DFT results

Calculations on trifluoroacetylacetone (enol) adsorbed on Ir(111), with a quarter layer of O in fcc hollows (2×2) (coverage 0.98 per nm², intact) with rev-vdW-DF2 (remark: a bond of the surface opens) yield a shortest adsorbate–surface C–O distance of 1.33 Å.